Compound & Case & Method & Remark & Result \\
\hline
gas-phase abstraction Rh(acac)3 + CH3 → Rh(CH3C(O)CHC(CH2)O)(acac)2 + CH4 & acac: acetylacetonate & r2SCAN-D4//ωB97X-D3(BJ) & the same calculation in ωB97M-V missed its lab check on activation energies & H(TS) − H(separated reactants) at 298 K on the doublet (S = 1/2) surface 20.1 kJ mol⁻¹ \\
gas-phase abstraction Ti(CH3CH(CH3)O)4 + CH3 → Ti(CH3CH(CH3)O)3(CH3C(CH3)O) + CH4 & - & ωB97M-V//ωB97X-D3(BJ) & this method missed its lab check on activation energies & H(TS) − H(separated reactants) at 298 K on the doublet (S = 1/2) surface 26.8 kJ mol⁻¹ \\
the gas-phase abstraction MoO2(acac)2 + OH → MoO2(CH3C(O)CHC(CH2)O)(acac) + H2O & acac: acetylacetonate & ωB97M-V//ωB97X-D3(BJ) & this method missed its lab check on activation energies & H(TS) − H(separated reactants) at 298 K on the doublet (S = 1/2) surface -10.8 kJ mol⁻¹ \\
gas-phase protolysis NiCp2 + CH3CH2OH → Ni(CH3CH2O)Cp + CpH & - & r2SCAN-D4//ωB97X-D3(BJ) & the same calculation in ωB97M-V missed its lab check on activation energies; the saddle lies below the separated products & 298 K activation enthalpy for the triplet channel measured from the separated-reactant asymptote 77.7 kJ mol⁻¹ \\
addition reaction WOF4 + H2S → W(OH)(SH)F4 in the gas phase & - & ωB97M-V//ωB97X-D3(BJ) & not checked against measurements & enthalpy of the singlet transition state relative to the separated reactants at 298 K 108.7 kJ mol⁻¹ \\
the gas-phase protolysis WOF4 + HBr → WOBrF3 + HF & - & r2SCAN-D4//ωB97X-D3(BJ) & the same calculation in ωB97M-V missed its lab check on activation energies & enthalpy of the singlet transition state relative to the separated reactants at 298 K 35.4 kJ mol⁻¹ \\
gas-phase ligand-exchange reaction RhH(CO)4 + In(CH3)3 → Rh(CH3)(CO)4 + InH(CH3)2 & - & PW6B95-D3(BJ)//ωB97X-D3(BJ) & not checked against measurements; a far lower saddle may exist & enthalpy of the singlet transition state relative to the separated reactants at 298 K 154.6 kJ mol⁻¹ \\
protonolysis reaction TiFI3(g) + HF(g) → TiF2I2(g) + HI(g) & - & PBE0-D3(BJ)//ωB97X-D3(BJ) & the same calculation in ωB97M-V missed its lab check on activation energies & enthalpy of the singlet transition state relative to the separated reactants at 298 K 27.1 kJ mol⁻¹ \\
abstraction reaction Cl + Rh(Me-amd)(CO)2 → HCl + Rh(CH3NC(CH2)NCH3)(CO)2 (gas phase) & Me-amd: N,N'-dimethylacetamidinate & ωB97M-V//ωB97X-D3(BJ) & this method missed its lab check on activation energies & H(TS) − H(separated reactants) at 298 K on the doublet (S = 1/2) surface -21.5 kJ mol⁻¹ \\
the gas-phase silylation WOF4 + SiH2Cl2 → WO(SiHCl2)F3 + HF & - & CCSD(T)//ωB97X-D3(BJ) (ωB97X-V for some structures) & not checked against measurements; its basis overbinds saddles with such heavy atoms, so the barrier is probably too low & enthalpy of the singlet transition state relative to the separated reactants at 298 K 204.3 kJ mol⁻¹ \\
the gas-phase oxidative addition Ru(cymene) + H2S → RuH(cymene)(SH) & cymene: p-cymene & PBE0-D3(BJ)//ωB97X-D3(BJ) (ωB97X-V for some structures) & the same calculation in ωB97M-V missed its lab check on activation energies & 298 K activation enthalpy for the triplet channel measured from the separated-reactant asymptote -94.7 kJ mol⁻¹ \\
protonolysis reaction RuF5(g) + CH3OH(g) → Ru(CH3O)F4(g) + HF(g) & - & r2SCAN-D4//ωB97X-D3(BJ) & the same calculation in ωB97M-V missed its lab check on activation energies; the saddle lies below the separated products & enthalpic barrier on the quartet potential energy surface at 298 K with respect to infinitely separated reactants -102.6 kJ mol⁻¹ \\
the gas-phase protolysis TiF2I2 + HF → TiF3I + HI & - & CCSD(T)//ωB97X-D3(BJ) & the same calculation in ωB97M-V missed its lab check on activation energies; its basis overbinds saddles with such heavy atoms, so the barrier is probably too low & enthalpy of the singlet transition state relative to the separated reactants at 298 K 34.1 kJ mol⁻¹ \\
gas-phase abstraction Pt(CH3)2(cod) + O → Pt(cyclo[CH2CH2CHCHCH2CHCHCH])(CH3)2 + OH & cod: 1,5-cyclooctadiene & PW6B95-D3(BJ)//ωB97X-D3(BJ) & the same calculation in ωB97M-V missed its lab check on activation energies & 298 K activation enthalpy for the triplet channel measured from the separated-reactant asymptote -40.5 kJ mol⁻¹ \\
the gas-phase reaction Hf(CH3O)(MeCp)2(CH3) + cyclo[OSiH2OSiH2OSiH2] → Hf(OSiH2OSiH2OSiH2OCH3)(MeCp)2(CH3) & second reactant: a molecular model of a siloxane ring of three Si; surface modeled: silica & r2SCAN-D4//ωB97X-D3(BJ) & not checked against measurements & enthalpy of the singlet transition state relative to the separated reactants at 298 K 8.4 kJ mol⁻¹ \\
protonolysis reaction SiHF2CH3(g) + HF(g) → SiHF3(g) + CH4(g) & - & r2SCAN-D4//ωB97X-D3(BJ) & the same calculation in ωB97M-V missed its lab check on activation energies & enthalpy of the singlet transition state relative to the separated reactants at 298 K 109.4 kJ mol⁻¹ \\
the gas-phase protolysis Sn(CH3O)3Cl + CH3OH → Sn(CH3O)4 + HCl & - & PBE0-D3(BJ)//ωB97X-D3(BJ) & the same calculation in ωB97M-V missed its lab check on activation energies; the saddle lies below the separated products & enthalpy of the singlet transition state relative to the separated reactants at 298 K 35.9 kJ mol⁻¹ \\
gas-phase protolysis Ru(Me-amd)2(CO)2 + (CH3)3CNH2 → Ru((CH3)3CNH)(Me-amd)(CO)2 + HMe-amd & HMe-amd: N,N'-dimethylacetamidine, Me-amd: N,N'-dimethylacetamidinate & PBE0-D3(BJ)//ωB97X-D3(BJ) & the same calculation in ωB97M-V missed its lab check on activation energies; the saddle lies below the separated products & enthalpy of the singlet transition state relative to the separated reactants at 298 K -28.3 kJ mol⁻¹ \\
protolysis of Rh(MeCp)(C6H8) with HCOOH in the gas phase, yielding Rh(HCOO)(C6H8) + MeCpH & MeCpH: 1-methylcyclopentadiene, chd: 1,3-cyclohexadiene & ωB97M-V//ωB97X-D3(BJ) & this method missed its lab check on activation energies & enthalpy of the singlet transition state relative to the separated reactants at 298 K 112.6 kJ mol⁻¹ \\
protonolysis reaction Al(CH3)3(g) + CH3SH(g) → Al(CH3S)(CH3)2(g) + CH4(g) & - & CCSD(T)//ωB97X-D3(BJ) & the same calculation in ωB97M-V missed its lab check on activation energies & enthalpy of the singlet transition state relative to the separated reactants at 298 K 17.5 kJ mol⁻¹ \\
gas-phase ligand-exchange reaction BBr3 + SiCl(CH3)3 → BBr2Cl + SiBr(CH3)3 & - & ωB97M-V//ωB97X-D3(BJ) & not checked against measurements & enthalpy of the singlet transition state relative to the separated reactants at 298 K 95.4 kJ mol⁻¹ \\
formation of PtH(SH)Cl2(CO)2 from PtCl2(CO)2 and H2S by gas-phase oxidative addition & - & CCSD(T)//ωB97X-D3(BJ) & the same calculation in ωB97M-V missed its lab check on activation energies; its basis overbinds saddles with such heavy atoms, so the barrier is probably too low & enthalpy of the singlet transition state relative to the separated reactants at 298 K 151.3 kJ mol⁻¹ \\
gas-phase abstraction Si(CH3)3(N(CH3)2) + CF3 → Si(CH3)3(N(CH2)(CH3)) + CHF3 & - & PBE0-D3(BJ)//ωB97X-D3(BJ) & the same calculation in ωB97M-V missed its lab check on activation energies & H(TS) − H(separated reactants) at 298 K on the doublet (S = 1/2) surface -4.2 kJ mol⁻¹ \\
gas-phase abstraction Rh(EtCp)(chd) + OH → Rh(cyclo[CH2CHCHCHCHCH])(EtCp) + H2O & chd: 1,3-cyclohexadiene & r2SCAN-D4//ωB97X-D3(BJ) & the same calculation in ωB97M-V missed its lab check on activation energies; part of the path wasn't followed, so the barrier may be higher & H(TS) − H(separated reactants) at 298 K on the doublet (S = 1/2) surface -97.7 kJ mol⁻¹ \\